First-principles data

Task: estimate the HSE06 result for a neutral Sn vacancy (V_Sn) (next to 3 Ge and 1 Si) in ordered Sn₀.₃Ge₀.₃Si₀.₄ (space group Cm) (periodic cell with 30 atoms) (remark: doubtful: the moment doesn't fit the electron count, so bands are partly filled on this k-mesh).
Answer: calculated gap between filled and empty levels 0.000 eV, net spin moment of the cell 0.999 μB and largest spin moment on one atom 0.067 μB

Q: What does r2SCAN give for a Cd-on-Al substitution (Cd_Al) (next to 3 As and 1 P) in ordered In₀.₅Al₀.₅P₀.₇₅As₀.₂₅ (space group R3m) (1 out of 8) (remark: doubtful: the moment doesn't fit the electron count, so bands are partly filled on this k-mesh)?
A: The calculated widest gap near the Fermi level is 1.301 eV and the calculated gap between filled and empty levels is 0.000 eV.

Task: estimate the PBEsol result for InAlGa2O6 (space group R3).
Answer: highest zone-centre vibration of the computed cell 662.4 cm⁻¹ and energy of mixing from InAl3O6 and InGa3O6 in the R3 structure 1.934 meV/atom

Task: estimate the HSE06 result for the rutile titanium dioxide(100) surface (slab thickness = 13.9 Å).
Answer: calculated band gap 3.7 eV
As measured, bulk TiO2 (rutile, P42/mnm) has a band gap of 3.1 eV (bulk).

Task: estimate the PBE result for a (10-10)-oriented slab of ruthenium (t ≈ 9 Å, outermost Ru atoms replaced with Pd).
Answer: work function 5.0 eV

Q: What does revPBE give for a (001)-oriented slab of iron monosilicide (t ≈ 9 Å, outermost Fe atoms replaced with Pd) (remark: doubtful: the gap is so narrow that the bands may be crossed or inverted)?
A: The calculated smallest direct gap is 0.194 eV.

Task: estimate the LDA result for a neutral Sn vacancy in ZnSnAs2 (space group P3m1) (36-atom cell, from the pure elements) (remark: doubtful: it includes the strain energy of another functional's geometry).
Answer: formation energy 3.2 eV

Q: What does r2SCAN give for the (11-20) facet of beryllium cadmium zinc selenide BeCdZnSe₃ (space group P3m1) (slab thickness = 4.0 Å)?
A: The calculated smallest direct gap is 2.959 eV.